Computed values

We ran LDA on luzonite-type InGa3P4 (P-43m) and found that its transverse wave speed cT in a polycrystalline solid is 3.308 km s⁻¹ and its Debye temperature (elastic) is 397.0 K. When indium gallium aluminum phosphide (InGa2Al2P5) (Cm) is calculated with MACE-MPA-0 (machine-learned potential), the transverse wave speed cT in a polycrystalline solid is 3.401 km s⁻¹ and the Debye temperature (elastic) is 403.9 K. When palladium platinum aluminum germanide (PdPt3Al3Ge) (P1) is calculated with MACE-MPA-0 (machine-learned potential), the transverse wave speed cT in a polycrystalline solid is 2.055 km s⁻¹ and the Debye temperature (elastic) is 280.0 K. When Pb6C4SnGe (C2) is calculated with PET-OMat-S (machine-learned potential), the transverse wave speed cT in a polycrystalline solid is 1.784 km s⁻¹ and the Debye temperature (elastic) is 204.4 K. When HfTiSiGeO8 (I-4m2) is calculated with PBE, the transverse wave speed cT in a polycrystalline solid is 3.995 km s⁻¹ and the Debye temperature (elastic) is 599.7 K. When GaAl4P5 (I-4m2) is calculated with PBE, the transverse wave speed cT in a polycrystalline solid is 4.255 km s⁻¹ and the Debye temperature (elastic) is 511.1 K. We ran PET-MAD-S 1.6 (machine-learned potential) on Ga4Sc3AlP8 (Fmm2) and found that its transverse wave speed cT in a polycrystalline solid is 2.693 km s⁻¹ and its Debye temperature (elastic) is 320.1 K. When calcium magnesium selenide (CaMg3Se4) (Pm-3m) is calculated with r²SCAN, the transverse wave speed cT in a polycrystalline solid is 3.240 km s⁻¹ and the Debye temperature (elastic) is 380.6 K.